Simulation summary

rev-vdW-DF2 gives CH2CH2I adsorbed on Ru(0001) precovered with 9.8 CO per nm² (1.02 nm² cell) (remark: an adsorbed state may be short-lived) a shortest C-Ru distance (adsorbate C, surface Ru) of 2.18 Å, a shortest H-Ru distance (adsorbate H, surface Ru) of 1.85 Å, a shortest I-Ru distance (adsorbate I, surface Ru) of 2.78 Å, a length of the longest C-H bond within the adsorbed species of 1.16 Å, a length of the C–C bond in the adsorbed state of 1.51 Å and a d_C–I of the adsorbed species of 2.16 Å.